[harmonic transition-state theory on r²SCAN+rVV10//rev-vdW-DF2] the reaction NH* + O* → OH* + N* on Co(0001) (remark: the same calculation in rev-vdW-DF2 missed its lab check on barriers): log10 of the forward rate constant in s⁻¹ (200 °C, per site at unit coverages) = -1.5, log10 of the forward rate constant in s⁻¹ (300 °C, per site at unit coverages) = 1.1, log10 of the forward rate constant in s⁻¹ (400 °C, per site at unit coverages) = 2.9, log10 of the backward rate constant in s⁻¹ (300 °C, per site at unit coverages) = 5.1